DFT results

[SCAN0] FrMnBi (P4/nmm): calculated smallest direct gap = 1.635 eV, largest spin moment on one atom = 4.467 μB
[DD-RSH-CAM] orthorhombic TlK₂PO₄ (Imm2), -1.5% (001) biaxial strain: calculated smallest direct gap = 6.679 eV
[DFT-HSE06] trigonal NbSn₂Al₃Ca₃O₁₄ (P321): calculated smallest direct gap = 4.792 eV
[r2SCAN+D3(BJ)] monoclinic K₆H₄ClF (C2/m): calculated smallest direct gap = 4.174 eV